Substitutional Se on the S site (Se_S) in 2H-WS2 in P63/mmc, No. 194 (2H polytype, at the measured lattice, charge 0, atom: W with 5 S at 2.40 Å and 1 Se at 2.52 Å, 2.5 Å from the defect) was studied in PBEsol ΔSCF on r²SCAN geometries (remark: such values missed their lab check, which had only other elements), where its W 4f XPS chemical shift relative to the defect-free host equals -0.06 eV.
Within r²SCAN ΔSCF, W on In's site next to interstitial O in bixbyite In2O3 in Ia-3 (charge +1, on the In site with 6 O at 2.13 to 2.23 Å, atom: W with 7 O at 1.84 to 2.30 Å, part of the defect) (remark: such values missed their lab check, which had only other elements) is found to have a ΔEB(W 4f) relative to W_In (q = +3) of -0.89 eV, a W 4f BE shift due to initial-state effects, relative to the W-on-In defect at q = +3 of -0.86 eV and a core-hole screening contribution to the W 4f binding-energy shift with respect to substitutional W_In with charge +3 of -0.03 eV.
Within PBEsol ΔSCF on r²SCAN geometries, a N–N defect pair (N_Se–N_Se) in 2H-WSe2 in P63/mmc, No. 194 (2H polytype, at the measured lattice, charge 0, atom: W with 2 N at 2.00 Å and 4 Se at 2.56 to 2.59 Å, 2.0 Å from the defect) (remark: such values missed their lab check, which had only other elements) is found to have a W 4f XPS chemical shift relative to the defect-free host of 0.32 eV.
A W atom (bonded to 4 O at 1.95 to 2.09 Å and 3 W at 2.67 to 3.29 Å; bonded to the added O; in the electrode's outer plane that the polarization points away from) at interstitial O (in the electrode's outer plane that the polarization points away from) in a stack of W(001)/orthorhombic Hf0.5Zr0.5O2/W(001) stack with 6.0 extra O atoms per nm² was studied in LAK ΔSCF on r²SCAN geometries (remark: atoms' shifts narrowly missed their lab check; one small model of the interface; the stack has a lower, rebuilt form), where its W 4f CLS vs. the same atom with the defect absent equals 0.85 eV.
Within r²SCAN ΔSCF, substitutional W on the Ga site (W_Ga) in GaN (charge +3, atom: W with 4 N at 1.88 Å, part of the defect) (remark: such values missed their lab check, which had only other elements; the reference defect: metastable, as the same atoms form a lower defect) is found to have a W 4f core-level binding energy shift relative to interstitial W in charge state 0 of 5.45 eV, an initial-state contribution to the W 4f core-level shift relative to interstitial W in charge state 0 of 5.44 eV and a final-state component of the W 4f CLS (vs. W_i with q = 0) of 0.01 eV.
A W–O defect pair (W_Hf–O_i) in m-HfO2 (charge 0, atom: W with 8 O at 1.88 to 2.47 Å, part of the defect) was studied in PBEsol ΔSCF on r²SCAN geometries (remark: such values missed their lab check, which had only other elements), where its ΔEB(W 4f) relative to W_Hf (q = +2) equals -0.74 eV.
A W atom (bonded to 5 Se at 2.47 to 2.55 Å; 2.6 Å from the defect's centre; 3.0 Å into the monolayer WSe2 from the interface) at a Se vacancy (charge -2; 1.6 Å into the monolayer WSe2 from the interface) in a stack of amorphous HfO2 on monolayer WSe2 was studied in HSE06 ΔSCF on HSE06+D3(BJ) geometries (remark: atoms' shifts narrowly missed their lab check; one small model of the interface), where its core-level W 4f binding-energy shift (relative to the mean line inside the monolayer WSe2 without the defect) equals -1.31 eV.
A W atom (bonded to 1 O at 2.06 Å and 10 W at 2.69 to 3.25 Å; bonded to the added O; 4.4 Å into the electrode from the electrode's outer plane) at interstitial O (3.3 Å into the electrode from the electrode's outer plane) in a stack of a-Al2O3 between two W(110) contacts (6.2 extra O/nm²) was studied in LAK ΔSCF on r²SCAN geometries (remark: atoms' shifts narrowly missed their lab check; one small model of the interface; the stack has a lower, rebuilt form), where its W 4f CLS vs. the same atom with the defect absent equals 0.24 eV.
Within r²SCAN ΔSCF, W on In's site next to a vacancy of Zn in InGaZnO4 in P2/m (Ga and Zn ordered in rows, charge +1, on the In site with 6 O at 2.17 to 2.23 Å, atom: W with 7 O at 1.82 to 2.39 Å, part of the defect) (remark: such values missed their lab check, which had only other elements; less sure, as charge may have moved towards the hole) is found to have a ΔEB(W 4f) relative to W_Ga (q = +3) of -0.76 eV and a core-hole screening contribution to the W 4f binding-energy shift with respect to substitutional W_Ga with charge +3 of -0.11 eV.
Within LAK ΔSCF on r²SCAN geometries, a W atom (bonded to 2 O at 2.08 to 2.09 Å and 9 W at 2.70 to 3.23 Å; bonded to the added O; in the electrode's outer plane) at interstitial O (1.5 Å into the monoclinic HfO2(010) from the electrode's outer plane) in a stack of W(110)/m-HfO2(010)/W(110) stack with 5.6 extra O atoms per nm² (remark: atoms' shifts narrowly missed their lab check; one small model of the interface) is found to have a W 4f CLS vs. the same atom with the defect absent of 0.41 eV.
W on Hf's site next to a vacancy of Hf in HfZrO4 in Pc (polar orthorhombic phase, Hf and Zr in alternate (001) planes, charge -2, atom: W with 7 O at 1.77 to 2.23 Å, part of the defect) was studied in PBEsol ΔSCF on r²SCAN geometries (remark: such values missed their lab check, which had only other elements), where its ΔEB(W 4f) relative to W_Hf (q = +2) equals -0.65 eV.